Computed values

adsorbed Ir(PF3)4 on the Si-terminated (011) facet of IrSi (axes chosen so that b < a < c) by RPBE//rev-vdW-DF2 (remark: the same calculation in rev-vdW-DF2 missed its lab check; some starts fell apart, so it may be short-lived) => energy of formation from Ir(s), HF(g), PH3(g) and H2(g) -4.66 eV